Simulation summary

When triclinic Cl₇FeSe in P1, no. 1 is calculated with r2SCAN+U+rVV10, the nearest neighbours (Fe–Cl) is 2.16 Å and the nearest neighbours (Se–Cl) is 2.16 Å.

When monoclinic Pd₄SiSn₃ in Pm, no. 6 is calculated with DFT (r2SCAN), the nearest neighbours (Pd–Si) is 2.42 Å and the nearest neighbours (Pd–Sn) is 2.65 Å.

We ran DFT (r2SCAN) on tetragonal AgGa₅ in P4/mmm, no. 123 and found that its nearest neighbours (Ag–Ga) is 2.88 Å and its nearest neighbours (Ga–Ga) is 2.88 Å.

We ran DFT (r2SCAN) on tetragonal Co₃NiPt₁₂ in P4/mmm, no. 123 and found that its nearest neighbours (Co–Pt) is 2.72 Å, its nearest neighbours (Ni–Pt) is 2.73 Å and its nearest neighbours (Pt–Pt) is 2.73 Å.

When Cs5BrCl4 in I4/m is calculated with r2SCAN+rVV10, the nearest neighbours (Cs–Cl) is 3.44 Å and the nearest neighbours (Cs–Br) is 3.50 Å.

When BaHI2 in C2/m is calculated with r2SCAN+rVV10, the nearest neighbours (H–H) is 0.75 Å, the nearest neighbours (Ba–H) is 3.10 Å and the nearest neighbours (H–I) is 3.21 Å.

We ran DFT (r2SCAN) on tetragonal CuHLaP in P4/nmm, no. 129 and found that its nearest neighbours (Cu–P) is 2.41 Å and its nearest neighbours (La–H) is 2.48 Å.

We ran DFT (r2SCAN) on cubic KLi₃O₁₂Pa₄ in Im3̄, no. 204 and found that its nearest neighbours (Li–O) is 2.16 Å, its nearest neighbours (Pa–O) is 2.18 Å and its nearest neighbours (K–O) is 2.92 Å.

We ran DFT (r2SCAN) on RaPaO2N in P4/mmm and found that its nearest neighbours (Pa–N) is 2.18 Å, its nearest neighbours (Pa–O) is 2.25 Å and its nearest neighbours (Ra–O) is 3.14 Å.

We ran DFT (r2SCAN) on cubic CuHfMoZr in F4̄3m, no. 216 and found that its nearest neighbours (Hf–Cu) is 2.84 Å and its nearest neighbours (Zr–Mo) is 2.84 Å.

When monoclinic Ga₅La₄Pd₂ in P2/m, no. 10 is calculated with DFT (r2SCAN), the nearest neighbours (Ga–Ga) is 2.67 Å, the nearest neighbours (Pd–Ga) is 2.73 Å and the nearest neighbours (La–Pd) is 3.00 Å.

We ran r2SCAN+U on rhombohedral CrF₆Ru in R3̄, no. 148 and found that its nearest neighbours (Cr–F) is 1.92 Å and its nearest neighbours (Ru–F) is 1.99 Å.

We ran DFT (r2SCAN) on Au5In2Sb2 in P-3m1 and found that its nearest neighbours (Au–Au) is 2.78 Å, its nearest neighbours (Au–In) is 2.80 Å and its nearest neighbours (Au–Sb) is 2.84 Å.

When PdAu2Bi in Pmmn is calculated with DFT (r2SCAN), the nearest neighbours (Au–Au) is 2.82 Å, the nearest neighbours (Pd–Au) is 2.83 Å and the nearest neighbours (Pd–Bi) is 2.95 Å.

We ran r2SCAN+U on tetragonal CrO₁₀Si₄Zn in P4/ncc, no. 130 and found that its nearest neighbours (Si–O) is 1.61 Å, its nearest neighbours (Cr–O) is 2.05 Å and its nearest neighbours (Zn–O) is 2.08 Å.

When tetragonal CeCrOP in P4/nmm, no. 129 is calculated with DFT (r2SCAN), the nearest neighbours (Ce–O) is 2.32 Å and the nearest neighbours (Cr–P) is 2.42 Å.

We ran r2SCAN+rVV10 on CsScSnCl6 in P312 and found that its nearest neighbours (Sc–Cl) is 2.50 Å, its nearest neighbours (Sn–Cl) is 2.82 Å and its nearest neighbours (Cs–Cl) is 3.43 Å.

When monoclinic CuO₇P₂Pb in P2₁/c, no. 14 is calculated with r2SCAN+U, the nearest neighbours (P–O) is 1.51 Å, the nearest neighbours (Cu–O) is 1.94 Å and the nearest neighbours (Pb–O) is 2.48 Å.

We ran DFT (r2SCAN) on orthorhombic Ag₂AlSc₂ in Cmmm, no. 65 and found that its nearest neighbours (Ag–Al) is 2.70 Å and its nearest neighbours (Sc–Ag) is 2.93 Å.

When triclinic C₁₇H₁₃CuIN₃S in P1̄, no. 2 is calculated with r2SCAN+rVV10, the nearest neighbours (H–I) is 2.43 Å.

We ran r2SCAN+rVV10 on hexagonal MgTe in P6₃/m, no. 176 and found that its nearest neighbours (Mg–Te) is 2.76 Å.

We ran DFT (r2SCAN) on Y2Pd3Au4 in C2/m and found that its nearest neighbours (Pd–Au) is 2.84 Å and its nearest neighbours (Y–Pd) is 2.88 Å.

When Zr6MoZn5 in Cmmm is calculated with DFT (r2SCAN), the nearest neighbours (Zr–Zn) is 2.85 Å and the nearest neighbours (Zr–Mo) is 2.86 Å.

When tetragonal Br₂Cl₄PtTl₂ in I4/mmm, no. 139 is calculated with r2SCAN+rVV10, the nearest neighbours (Pt–Cl) is 2.33 Å, the nearest neighbours (Pt–Br) is 2.47 Å and the nearest neighbours (Tl–Br) is 3.48 Å.

We ran DFT (r2SCAN) on Co2Ni5Rh in Pbam and found that its nearest neighbours (Co–Ni) is 2.45 Å, its nearest neighbours (Ni–Ni) is 2.46 Å and its nearest neighbours (Co–Rh) is 2.51 Å.

When orthorhombic AlBaSr in Cmcm, no. 63 is calculated with DFT (r2SCAN), the nearest neighbours (Al–Al) is 2.68 Å, the nearest neighbours (Sr–Al) is 3.59 Å and the nearest neighbours (Ba–Al) is 3.60 Å.

When orthorhombic Lu₃Tl₅ in Cmcm, no. 63 is calculated with DFT (r2SCAN), the nearest neighbours (Lu–Tl) is 3.05 Å.

When tetragonal AgAsCaO₄ in I4̄, no. 82 is calculated with DFT (r2SCAN), the nearest neighbours (As–O) is 1.69 Å, the nearest neighbours (Ca–O) is 2.25 Å and the nearest neighbours (Ag–O) is 2.38 Å.

We ran DFT (r2SCAN) on orthorhombic Ni₆PdPt₅ in Immm, no. 71 and found that its nearest neighbours (Ni–Pt) is 2.61 Å and its nearest neighbours (Ni–Pd) is 2.62 Å.

When tetragonal AlNbPd₂ in P4/mmm, no. 123 is calculated with DFT (r2SCAN), the nearest neighbours (Pd–Al) is 2.59 Å and the nearest neighbours (Nb–Nb) is 2.87 Å.

We ran DFT (r2SCAN) on trigonal FrK₂O₈P₂Yb in P3̄m1, no. 164 and found that its nearest neighbours (P–O) is 1.51 Å, its nearest neighbours (Yb–O) is 2.21 Å, its nearest neighbours (K–O) is 2.72 Å and its nearest neighbours (Fr–O) is 3.28 Å.

When orthorhombic CMn₅Si in Cmcm, no. 63 is calculated with DFT (r2SCAN), the nearest neighbours (Mn–C) is 2.00 Å and the nearest neighbours (Mn–Si) is 2.33 Å.